According to r²SCAN+rVV10, hexagonal cuprous phosphide has a density of 7.58 g/cm^3, an energy relative to the most stable decomposition products of 43 meV per atom, a cohesive energy E_c of 4.03 eV per atom and a N(E_F) of 0.08 per eV per atom. In the lab, it shows a density of 7.147 g/cm³.
According to r2SCAN, ordered Sn0.75Ge0.25 (P2/c, No. 13) has a density of 5.39 g/cm^3 and an energy relative to the most stable decomposition products of 48 meV per atom.
According to r2SCAN, AlZnON (R3m, No. 160) has a density of 4.64 g/cm^3, an energy relative to the most stable decomposition products of 11 meV per atom and a cohesive energy E_c of 4.86 eV per atom.
At the r2SCAN level, Ti6CsGe4Si2Te6 (Fmmm, No. 69) shows a density of 5.08 g/cm^3, an energy relative to the most stable decomposition products of 28 meV per atom, a cohesive energy E_c of 4.25 eV per atom and a N(E_F) of 0.32 per eV per atom.
According to r²SCAN+rVV10, Ti2N2BrF (P4mm, No. 99) has a density of 3.49 g/cm^3 and a cohesive energy E_c of 5.66 eV per atom.
According to r²SCAN+rVV10, PbSeO3 (R3m) has a density of 6.77 g/cm^3, an energy relative to the most stable decomposition products of 44 meV per atom and a cohesive energy E_c of 3.99 eV per atom. Experiment gives PbSeO3 (monoclinic, P21/m) a density of 7 g/cm³ (298 K).
At the r2SCAN level, PtNi2Co2 (I4/mmm, No. 139) shows a density of 12.13 g/cm^3, an energy relative to the most stable decomposition products of 81 meV per atom, a cohesive energy E_c of 4.90 eV per atom and a N(E_F) of 0.70 per eV per atom.
According to r²SCAN+rVV10, MoSe2 (molybdenum diselenide) (P-6m2, No. 187) has a density of 6.81 g/cm^3, an energy relative to the most stable decomposition products of -235 meV per atom and a cohesive energy E_c of 4.56 eV per atom. When MoSe2 (2H, P63/mmc) is measured, the density is 6.9 g/cm³. When MoSe2 (P63/mmc) is measured, the cohesive energy is 4.55 eV per atom (heats of formation).
At the r2SCAN level, OsBe (P-6m2) shows a density of 14.33 g/cm^3, an energy relative to the most stable decomposition products of 296 meV per atom, a cohesive energy E_c of 5.93 eV per atom and a N(E_F) of 0.59 per eV per atom.
At the r²SCAN+rVV10 level, InI (indium(I) iodide) (Fm-3m, No. 225) shows a density of 4.93 g/cm^3, an energy relative to the most stable decomposition products of 62 meV per atom and a cohesive energy E_c of 2.51 eV per atom. Experimentally, InI (Cmcm) has a cohesive energy of 2.35 eV per atom. Experimentally, InI (orthorhombic, Cmcm) has a density of 5.31 g/cm³ (298 K).
At the r2SCAN level, Li2Ba3ZrP4O16 (P3, No. 143) shows a density of 3.99 g/cm^3, an energy relative to the most stable decomposition products of 17 meV per atom and a cohesive energy E_c of 5.83 eV per atom.
At the r2SCAN level, ScAlO3 (scandium aluminate) (P6_3/mmc, No. 194) shows a density of 3.85 g/cm^3, an energy relative to the most stable decomposition products of 24 meV per atom and a cohesive energy E_c of 6.79 eV per atom. As measured, ScAlO3 (perovskite, Pnma) has a density of 4.28 g/cm³.
According to PBEsol, Zr2O3 (Pmc21) has a density of 6.91 g/cm^3 and an energy relative to the most stable decomposition products of 38 meV per atom.
At the r²SCAN+rVV10 level, BiHgSrNa (P4_2/mmc, No. 131) shows a density of 7.14 g/cm^3, an energy relative to the most stable decomposition products of 20 meV per atom and a cohesive energy E_c of 2.28 eV per atom.
At the r²SCAN+U level, MnCdBi2O6 (R3, No. 146) shows a density of 8.57 g/cm^3 and an energy relative to the most stable decomposition products of 48 meV per atom.
At the r2SCAN level, Nb2Sc2N (P4/nmm, No. 129) shows a density of 5.86 g/cm^3, an energy relative to the most stable decomposition products of 87 meV per atom, a cohesive energy E_c of 5.94 eV per atom and a N(E_F) of 0.84 per eV per atom.
According to r2SCAN, CdKAs (Pbca, No. 61) has a density of 4.22 g/cm^3, an energy relative to the most stable decomposition products of 79 meV per atom and a cohesive energy E_c of 2.08 eV per atom.
According to PBEsol, Ti3Te2 (I4/mmm, No. 139) has a density of 6.29 g/cm^3, an energy relative to the most stable decomposition products of 91 meV per atom and a N(E_F) of 0.82 per eV per atom.
At the r²SCAN+D4 level, Ta6C5 (R-3m) shows a density of 14.65 g/cm^3, an energy relative to the most stable decomposition products of 14 meV per atom and a N(E_F) of 0.23 per eV per atom.
According to r2SCAN, Cr4InCuS8 (F-43m, No. 216) has a density of 4.17 g/cm^3, an energy relative to the most stable decomposition products of -42 meV per atom and a cohesive energy E_c of 4.10 eV per atom.
At the rev-vdW-DF2 level, Sn3Te4 (R-3m) shows a density of 6.39 g/cm^3, an energy relative to the most stable decomposition products of 26 meV per atom and a N(E_F) of 0.56 per eV per atom.
At the r2SCAN level, OsRe2B6 (P6_3/mmc, No. 194) shows a density of 12.81 g/cm^3, an energy relative to the most stable decomposition products of -7 meV per atom, a cohesive energy E_c of 7.05 eV per atom and a N(E_F) of 0.16 per eV per atom.
At the r²SCAN+rVV10 level, YPdSi2 (Cmcm) shows a density of 5.88 g/cm^3, a cohesive energy E_c of 5.47 eV per atom and a N(E_F) of 0.315 per eV per atom.
According to r2SCAN, Au2CaO6 (P-31m, No. 162) has a density of 7.41 g/cm^3, an energy relative to the most stable decomposition products of 260 meV per atom and a cohesive energy E_c of 3.59 eV per atom.